First-principles data

ErSi in Cmcm by r2SCAN meta-GGA (remark: 4f moments left out) -> magnetic moment 0.00 μB per atom
Zn19Hf3Zr16NbN40 in Cm by r2SCAN meta-GGA -> magnetic moment 0.00 μB per atom
LiMg14InSeS15 in Amm2 by HSE06 hybrid DFT -> magnetic moment 0.00 μB per atom
PbWTe3 in P-1 by r2SCAN+rVV10 -> magnetic moment 0.00 μB per atom
W4IrB4 in C2/m by r2SCAN meta-GGA -> magnetic moment 0.00 μB per atom
Na2Ba3O4 in P-3m1 by r2SCAN+rVV10 -> magnetic moment 0.00 μB per atom
GaAsO4 in Cmcm by r2SCAN+rVV10 -> magnetic moment 0.00 μB per atom
BeSiB2N4 in Pc by HSE06 hybrid DFT -> magnetic moment 0.00 μB per atom
SnSiO3 in P2/c by r2SCAN meta-GGA -> magnetic moment 0.00 μB per atom
Ba16Y7AuMo8O48 in C2/m by r2SCAN+U (remark: the magnetic order is undecided) -> magnetic moment 0.07 μB per atom
YAGG (Y3Ga3Al2O12) by r2SCAN meta-GGA -> magnetic moment 0.00 μB per atom
In2Se2S in I41/amd by r2SCAN+rVV10 -> magnetic moment 0.00 μB per atom
Rb2LiAlAs2 in Ibam by r2SCAN+rVV10 -> magnetic moment 0.00 μB per atom
Ba2As2O7 in C2/c by HSE06 hybrid DFT -> magnetic moment 0.00 μB per atom
Cd4O(PO4)2 in P21/c by r2SCAN meta-GGA -> magnetic moment 0.00 μB per atom
Sr3Ta5O15 in P4/mbm by r2SCAN meta-GGA -> magnetic moment 0.00 μB per atom
MgInAl2AsSe4 in P1 by r2SCAN+rVV10 -> magnetic moment 0.00 μB per atom
RbGeBr3 in R3m by HSE06+D3 -> magnetic moment 0.00 μB per atom
Cu2ThO4 in I41/a by r2SCAN+U -> magnetic moment 0.00 μB per atom
La4Ti3O12 in P-3 by r2SCAN meta-GGA -> magnetic moment 0.00 μB per atom
Pb15ZnS32 in C2 by HSE06 hybrid DFT -> magnetic moment 0.00 μB per atom
CaNiHf2O7 in Cmcm by r2SCAN+rVV10 -> magnetic moment 0.00 μB per atom
YSc22MoSe24S24 in P1 by r2SCAN meta-GGA (remark: the magnetic order is undecided) -> magnetic moment 0.04 μB per atom
BAsSe3 in P21/c by r2SCAN+rVV10 -> magnetic moment 0.00 μB per atom
CsLi3Ni10Te2O18 in C2/m by r2SCAN+U (remark: the magnetic order is undecided) -> magnetic moment 0.12 μB per atom
TlCd3O(OH)4F3 in P21 by HSE06+D3 -> magnetic moment 0.00 μB per atom
Zr5Al13Ge2 in Immm by r2SCAN meta-GGA -> magnetic moment 0.00 μB per atom
RbNaTaNCl4 in Ama2 by r2SCAN+rVV10 -> magnetic moment 0.00 μB per atom
ScV2C2 in R-3m by r2SCAN meta-GGA -> magnetic moment 0.00 μB per atom
LaTh2ON3 in R-3m by r2SCAN+rVV10 -> magnetic moment 0.00 μB per atom
Cu2ZnSiSe4 in P-42m by SCAN -> magnetic moment 0.00 μB per atom
MnRhPo in F-43m by r2SCAN meta-GGA -> magnetic moment 1.40 μB per atom